crystal  system  theory  remark  result
Sc-W co-doped m-ZrO2 (P21/c), 12.5 cat% Sc and 6.25 cat% W  zero pressure, one Zr26Sc4W2O64 SQS  HSE06  -  mean static relative permittivity at constant strain 20.3; minimum principal static dielectric constant (clamped, constant strain) 16.5; second-largest principal static permittivity at constant strain 21.0; maximum principal static dielectric constant, strain-clamped 23.4
substitutional fluorine impurity (F_O) in an amorphous oxide of Ga and Zn in the atomic ratio 5:1  Fermi level at the CB minimum, reservoirs ½F2 and ½O2  r2SCAN  a learned potential made the glass; not checked against measurements  standard deviation of the formation energy over sites, charge state +1 0.39 eV; standard deviation of the formation energy over sites, charge state -1 0.42 eV